Computed values

DFT-r2SCAN run on NaLiH2 (P4/mmm) (remark: doubtful) finished: effective mass of electrons = 0.47 m0
MACE-MPA-0 (machine-learned potential) run on Li2MnV3O8 (P6_3mc), under +4.5% shear between [1-100] and [0001] finished: E(ε) − E(0) = 1.617 meV/atom, tangential stress = 1.055 GPa